w-aluminum nitride, Ge–Zr complex (Ge_Al–Zr_Al), charge +1, spin 1/2, about Cs symmetry, nucleus: N with 1 Ge at 1.89 Å and 3 Al at 1.91 to 1.93 Å, 5.02 Å from the atom with the most spin by DD-PBE0 on HSE06 geometries (remark: this charge is never the stable one) → isotropic ¹⁴N hyperfine coupling a 4.82 MHz, axial ¹⁴N hyperfine coupling b (A∥ = a + 2b) 0.38 MHz, quadrupole coupling eQVzz/h of ¹⁴N 1.80 MHz, net spin on the atom (in its Voronoi cell) 0.008 electrons
oxygen vacancy near the a-SiO2/β-Ga2O3(010) interface, 0.9 Å into the β-Ga2O3 from interface 1, at a site bonded to 3 Ga by r2SCAN meta-GGA (remark: one site in one model; a metastable level in HSE06; the same calculation in HSE06 missed its lab check) → transition level above valence band of β-Ga2O3 (+2/+1) 2.06 eV, transition level above valence band of β-Ga2O3 (+1/0) 1.74 eV
boron nitride (BN) in F-43m, Cr diffusing interstitially, path: the lowest for long-range travel, charge +2 by HSE06 hybrid DFT (remark: not checked against measurements) → migration barrier 2.37 eV, migration volume (positive if pressure raises the barrier) 1.3 Å³, slope of the migration barrier with tensile biaxial strain in the (001) plane (minimum over orientations) -65 meV/%, slope of the migration barrier with tensile biaxial strain in the (001) plane (maximum over orientations) -22 meV/%, slope of the migration barrier with tensile strain under uniaxial stress along [110] (minimum over orientations) -257 meV/%, slope of the migration barrier with tensile strain under uniaxial stress along [110] (maximum over orientations) 161 meV/%
MgZnSe2 in P-4m2, Be on Zn's site, an ordered alloy, with the pure elements as reservoirs by HSE06 hybrid DFT (remark: not checked against measurements) → formation energy with Fermi level in mid gap 0.08 eV, most stable charge with Fermi level in mid gap 0.00 e, formation energy with Fermi level at valence band top (charge 0) 0.08 eV